YCoGa5 (P4/mmm), substitutional Ni impurity at the Co site (NiCo), 1 in 4 by PBE -> lattice constant a 4.241 Å, lattice constant c 6.836 Å, mean distance from the doped site to its 8 nearest neighbours 2.504 Å, change in volume per atom 0.491 %
ordered Zr0.5Ti0.5N (R-3m), substitutional W impurity at the Zr site (WZr), 12.5% W by PBEsol -> lattice constant a 3.088 Å, lattice constant c 30.33 Å, mean distance from the doped site to its 6 nearest neighbours 2.212 Å, change in volume per atom -1.224 %
SbBN2 (P3m1) by rev-vdW-DF2 -> lattice constant a 2.857 Å
LiHg3 (P63/mmc), substitutional Cu impurity at the Li site (CuLi), under +1.2% of biaxial strain in the (0001) plane, 1 in 6 by PBEsol -> lattice constant a 6.318 Å, lattice constant c 4.648 Å, mean distance from the doped site to its 12 nearest neighbours 3.034 Å, change in volume per atom -1.328 %
NaMnO2 (P2/c) by PBE -> lattice constant a 2.858 Å, lattice constant b 6.347 Å, lattice constant c 5.678 Å
NbWCN (Pmma), substitutional Mo impurity at the W site (MoW), 12.5% Mo by r²SCAN -> lattice constant a 5.540 Å, lattice constant b 2.964 Å, lattice constant c 5.125 Å, mean distance from the doped site to its 6 nearest neighbours 2.218 Å, change in volume per atom -0.029 %
In2AlN3 (P3m1), substitutional C impurity at the N site (CN) (site 1 of 6), 5.56% C by PBE -> lattice constant a 3.434 Å, lattice constant c 16.75 Å, mean distance from the doped site to its 4 nearest neighbours 2.134 Å, change in volume per atom 0.713 %
LiSrTiH6 (F-43m), substitutional Cd impurity at the Li site (CdLi), 1 in 4 by r²SCAN -> lattice constant a 7.704 Å, mean distance from the doped site to its 6 nearest neighbours 1.961 Å, change in volume per atom 2.616 %
ordered NiGe0.5Si0.5 (Pmn21) by PBE -> lattice constant a 3.392 Å, lattice constant b 5.330 Å, lattice constant c 5.741 Å, density 6.979 g/cm³, mean distance to the nearest neighbour 2.323 Å, shortest distance between two atoms 2.279 Å
Sn3SiGe5C9 (P31m), substitutional Sb impurity at the Sn site (SbSn), 1 in 6 by PBEsol -> lattice constant a 5.753 Å, lattice constant c 8.207 Å, mean distance from the doped site to its 4 nearest neighbours 2.109 Å, change in volume per atom -0.146 %
wurtzite CdTe (P63mc) by PBEsol -> lattice constant a 4.585 Å, lattice constant c 7.520 Å, density 5.821 g/cm³, mean distance to the nearest neighbour 2.811 Å, mean distance from Te to its 4 nearest neighbours 2.812 Å; vs experimental value: a = 4.6, c = 7.5 Å (wurtzite), density 5.9 g/cm³ (wurtzite, 300 K)
ZrWC2 (P-6m2) by PBEsol -> lattice constant a 3.038 Å, lattice constant c 5.783 Å
Hf5Al2C3 (C2/m) by PBE -> lattice constant a 5.687 Å, lattice constant b 3.283 Å, lattice constant c 17.14 Å
InAlN2 (Pmn21) by PBE -> lattice constant a 3.323 Å, lattice constant b 5.899 Å, lattice constant c 5.337 Å, density 5.391 g/cm³, mean distance to the nearest neighbour 1.962 Å, mean distance from In to its 4 nearest neighbours 2.161 Å
Te-I, under +1% of biaxial strain in the (0001) plane by PBE+D3(BJ) -> lattice constant a 4.353 Å, lattice constant c 5.930 Å; vs experimental value: unstrained Te (hexagonal (trigonal symmetry), P3121): a = 4.45, c = 5.91 Å
tetragonal HfO2, substitutional Zr impurity at the Hf site (ZrHf), 1 in 8 by PBEsol -> lattice constant a 3.557 Å, lattice constant c 5.136 Å, mean distance from the doped site to its 8 nearest neighbours 2.213 Å, change in volume per atom 0.390 %